HSE06, with r2SCAN's spin-orbit correction and a shift set by hand gives InCuSiSe4 (I-4) (light: 638, lifetime: 1, gap: HSE06, bands: semilocal, shift: -0.3) (remark: with an input set by hand) a calculated bandgap of the PV cell absorber of 1.80 eV.
HSE06, with r2SCAN's spin-orbit correction gives chalcopyrite LiInTe2 (I-42d) (light: 520, lifetime: 1, gap: HSE06, bands: semilocal) a calculated bandgap of the PV cell absorber of 2.06 eV. Experiment gives LiInTe2 (I-42d) a band gap of 1.46 eV (chalcopyrite).